Calculated properties

When polar orthorhombic (Pca21) HfO2 with La on 12.5% of the cation sites and compensating vacancies on 3.12% of the O sites, with the dopants filling adjacent cation planes in turn, normal to the polar phase's a axis (stress-free, Hf28La4O62 cell) is calculated with r2SCAN+rVV10, the Q_Bader(La), mean is 2.14 e, the Q_Bader(Hf), mean is 2.72 e and the Q_Bader(O), mean is -1.37 e.